Computed values

cubic TaMoMn4 (F-43m, #216) was studied in r²SCAN, where its bulk modulus equals 119 GPa. hexagonal Cd3CoFeCr7S16 (P63mc, #186) was studied in r²SCAN, where its bulk modulus equals 86 GPa. Within r²SCAN+rVV10, hexagonal In2S (indium(I) sulfide) (P63/mmc, #194) is found to have a bulk modulus of 31 GPa. Within r²SCAN, monoclinic Ni4Ge3Si (P21/m, #11) is found to have a bulk modulus of 156 GPa. Within r²SCAN, Y2O3 (P63/mmc) is found to have a bulk modulus of 143 GPa. Experiment gives Y2O3 (Ia-3) a bulk modulus of 145 GPa. orthorhombic MoZn5 (Cmmm, #65) was studied in r²SCAN, where its bulk modulus equals 130 GPa. Within r²SCAN, monoclinic V8WGe (P2/m, #10) is found to have a bulk modulus of 201 GPa. Within r²SCAN+rVV10, AgCu3S8 (R-3) is found to have a bulk modulus of 86 GPa. Within r²SCAN, Li2NbF6 (P-31m) is found to have a bulk modulus of 65 GPa. Within r²SCAN, rhombohedral ScNiBe2 (R-3m, #166) is found to have a bulk modulus of 122 GPa. Co2PdGa2 (Immm) was studied in r²SCAN, where its bulk modulus equals 146 GPa. Within r²SCAN, orthorhombic YCr2Fe2Al8 (Fmmm, #69) is found to have a bulk modulus of 104 GPa. Within r²SCAN, cubic Fe3Al3Ge4 (Im-3m, #229) is found to have a bulk modulus of 99 GPa. tetragonal La2Mo2O7 (I41/a, #88) was studied in r²SCAN+U, where its bulk modulus equals 183 GPa. Within r²SCAN+rVV10, trigonal SrSnGe (P-3m1, #164) is found to have a bulk modulus of 47 GPa. trigonal Mn2FeAl3 (P-3m1, #164) was studied in PBEsol, where its bulk modulus equals 164 GPa.